Compound & Symmetry & System & Functional & Remark & Result \\
\hline
rhombohedral HfTa$_{2}$WC$_{3}$ & R3m & - & r2SCAN meta-GGA & - & density of states within about 0.2 eV of the Fermi level 0.273 states/eV per atom \\
orthorhombic MgY$_{5}$Mn$_{3}$Ni$_{3}$ & Imm2 & in the MgSc$_{5}$Mn$_{3}$Ni$_{3}$ lattice & HSE06 hybrid DFT & - & calculated band gap 0.00 eV \\
tetragonal TiRu$_{5}$Al$_{4}$ & P4/mmm & under 5 GPa pressure & r2SCAN meta-GGA & - & change in volume -2.115 % \\
CrFe2Al & F-43m & - & DFT-LDA & doubtful & formation energy -0.07 eV/atom \\
rhombohedral ordered Mg$_{0.2}$Zn$_{0.8}$S$_{0.4}$Se$_{0.6}$ & R3m & - & r2SCAN meta-GGA & - & formation energy -1.02 eV/atom \\
tetragonal Cs$_{3}$InF$_{6}$ & I4/mmm & - & DFT (PBEsol) & - & formation energy -2.68 eV/atom \\
orthorhombic UCdO$_{4}$ & Cmmm & uniaxial [001] strain of +0.8% & BEEF-vdW & - & energy relative to the unstrained cell 0.648 meV/atom; uniaxial stress, positive in tension 1.763 GPa \\
tetragonal Zn$_{2}$N & P4$_{2}$/mnm & - & DFT (PBEsol) & - & volume 12.5 Å³/atom \\
orthorhombic Cu$_{2}$GeS$_{2}$Te & Imm2 & - & WC & - & lowest optical phonon at the zone centre (negative if imaginary) 63.04 cm⁻¹ \\
monoclinic Hf$_{2}$WAl$_{2}$Ga & C2/m & strained +2.25% in shear between [001] and [010] & HISS+SOC & - & density of states within about 0.2 eV of the Fermi level 0.418 states/eV per atom; energy relative to the unstrained cell 2.889 meV/atom; shear stress 2.404 GPa \\
rhombohedral ZnSnCl$_{6}$ & R$\bar{3}$ & (0001) in-plane biaxial strain of +3% & DFT (PBEsol) & - & calculated smallest direct gap 1.792 eV \\
foordite (tin niobate) & - & -3.6% [100] uniaxial strain, lateral dimensions fixed & r2SCAN meta-GGA & doubtful & mean electron effective mass 1.44 m_e \\
orthorhombic ordered Hg$_{0.25}$Zn$_{0.75}$Se$_{0.25}$Te$_{0.75}$ & Amm2 & - & r2SCAN meta-GGA & - & hole mass (harmonic mean over directions) 0.170 m_e \\
monoclinic Ag$_{2}$PuCl$_{6}$ & C2/m & - & DFT (PBEsol) & - & volume 26.2 Å³/atom \\
trigonal TiVS$_{4}$ & P$\bar{3}$m1 & in the HfVS$_{4}$ lattice & rVV10 & - & calculated band gap 0.00 eV \\
orthorhombic CaIrIn$_{2}$ & Cmcm & - & SevenNet-l3i5 (machine-learned potential) & - & formation energy -0.46 eV/atom \\